Calculated properties

monoclinic Mg$_2$Cd$_2$Te$_3$Se (space group #5), (100) slab, terminated by Mg (out of MgCd) over TeSe, MgCd and 2 Te, from the bulk band edges / DFT-HSE06 / ionization potential 7.15 eV
monoclinic RbSbO$_2$ (space group #15), (11$\bar{1}$) slab, terminated by O over Sb, from the bulk band edges / DFT-HSE06 / ionization potential 5.52 eV